Computed values

| Crystal | Symmetry | Theory | Result |
|---|---|---|---|
| TlCaTeBr | No. 160 | r²SCAN+rVV10 | energy above the convex hull 35 meV/atom; crystal binding energy relative to isolated atoms 3.58 eV per atom; density ρ 5.46 g/cm^3; formation enthalpy with spin-orbit coupling -1.404 eV per atom |
| Hf2Zn2Ga | No. 65 | r2SCAN | CIELAB lightness L* 76; a* coordinate in CIELAB color space 2; CIELAB b* (+ yellow, − blue) 2; C* (CIELAB color) 3 |
| Cs3ScAs2 | No. 72 | r²SCAN+rVV10 | shortest Sc–As distance 2.69 Å; nearest-neighbour spacing d(Cs–Cs) 3.56 Å; shortest Cs–As distance 3.59 Å |
| Tl3Sr2US6 | No. 12 | r²SCAN+rVV10 | elastic stiffness C11 75.7 GPa; elastic stiffness C12 23.8 GPa; elastic stiffness C13 29.7 GPa; elastic stiffness C22 71.8 GPa; elastic stiffness C23 25.7 GPa; elastic stiffness C33 65.4 GPa |
| ErW(CN)8·4H2O | No. 129 | r²SCAN+rVV10 | electron effective mass 47.00 m0 |
| La4In2S | C2/m | r2SCAN | shortest La–S distance 2.91 Å; nearest-neighbour spacing d(In–In) 2.97 Å |
| La3CuSnSe7 | No. 173 | r²SCAN+rVV10 | conduction-band effective mass parallel to the ab plane 1.1 m0; effective electron mass in the c direction 0.49 m0 |
| Sc(HPO4)(H2PO4)·H2O | No. 14 | r2SCAN | formation energy per atom -2.0 eV per atom |